Simulation summary

Crystal; Space group; System; Method; Remark; Result; experimental value
Sr-Ca-La compound Sr3Ca4La; Im-3m, #229; -; r²SCAN; -; atomic volume 46.3 Å³/atom; -
vanadium niobium carbide VNbC2; R-3m, #166; -; LAK; -; electronic DOS in a window of about ±0.4 eV centered on the Fermi energy 0.432 states/eV per atom; -
Fe5PtNi4; Pmmm; -; GGA-PBE; -; "electronic DOS in a window of about ±0.4 eV centered on the Fermi energy 0.771 states/eV per atom; near-E_F spin polarization -42.67 %; largest atomic spin magnetic moment 2.752 Bohr magnetons"; -
Se; P3121; neutral Cu interstitial, 27-atom cell, from the pure elements; PBE+D3(BJ); -; formation energy E_f 1.39 eV; -
Ca-In compound CaIn2; P63/mmc, #194; at a (0001) biaxial strain of -2.4%; AM05; -; electronic DOS in a window of about ±0.4 eV centered on the Fermi energy 0.168 states/eV per atom; -
ordered PdSn0.5Ge0.5; Pmn21, #31; -; SevenNet-0 (machine-learned potential); -; softest optical mode frequency at q = 0 (negative if unstable) 54.68 1/cm; -
ordered Mg0.8Zn0.2O; R-3m, #166; Au incorporated on the Mg sublattice (AuMg) (site 2 of 2), 1/16 substitution; vdW-DF-C09; doubtful: the moment doesn't fit the electron count, so bands are partly filled on this k-mesh; "net magnetic moment of the simulation cell (spin only) 0.749 Bohr magnetons; largest atomic spin magnetic moment 0.330 Bohr magnetons"; -
Al4TeSSe2; P3m1; -; MACE-MPA-0+D3(BJ) (machine-learned potential); -; atomic volume 25.2 Å³/atom; -
ordered Sn0.25Ge0.75O; -; two-dimensional structure; r²SCAN; -; hole effective mass m_h* harmonically averaged over directions 1.135 m_0; -
Na2PtC2; P-3m1; (11-20) surface, 4.5 Å film; GGA-PBE; -; calculated minimum direct band gap 0.857 eV; -
Zn3Mg3SSe5; Cm, #8; (010)-oriented surface, 18.5 Å slab; r²SCAN; -; electron affinity 3.80 eV; -
ordered Hf0.6Zr0.4N; R-3m, #166; neutral Hf antisite on the Zr site (HfZr), 30-atom host supercell; LDA; -; electronic DOS in a window of about ±0.4 eV centered on the Fermi energy 0.302 states/eV per atom; -
Nb6AlIn; Pm-3; -; SevenNet-0 (machine-learned potential); -; E_form -0.07 eV atom⁻¹; -
SiGe5N8; Pm; neutral Ge vacancy (site 3 of 5), 28-atom cell, from the pure elements; MACE-MPA-0 (machine-learned potential); -; formation energy E_f 8.75 eV; -
Ag; C2/m, #12; (100)-oriented surface, 10.3 Å slab; PBE+D3(BJ); -; electronic DOS in a window of about ±0.2 eV centered on the Fermi energy 0.275 states/eV per atom; -
Pb; Fm-3m, #225; (001)-oriented surface, 12.3 Å slab; PET-MAD-S 1.6 (machine-learned potential); -; surface energy γ 0.40 J m⁻²; Pb (fcc, Fm-3m): mean surface energy = 0.56 J/m²